DFT results

Compound  Case  Method  Remark  Isotropic ⁴⁵Sc hyperfine coupling a [MHz]  Axial ⁴⁵Sc hyperfine coupling b (A∥ = a + 2b) [MHz]
w-AlN  vacancy on the Al sublattice complexed with Sc at the Al position, charge 0, spin 3/2, about Cs symmetry, nucleus: Sc with 4 N at 2.00 to 2.11 Å, part of the defect, 4.44 Å from the atom with the most spin  r2SCAN on HSE06 geometries  transition-metal guests' couplings missed their lab check  -4.27  1.18
4H-CSi  interstitial O atom complexed with Sc at the Si position, 4H polytype, charge +1, spin 1, on the quasi-cubic site of Si, about C1 symmetry, nucleus: Sc with 1 O at 2.03 Å and 5 C at 2.08 to 2.63 Å, part of the defect, 2.48 Å from the atom with the most spin  PBEsol on HSE06 geometries  transition-metal guests' couplings missed their lab check; the ground state is unsure; the orbital term is left out, and may be large  -15.0  12.6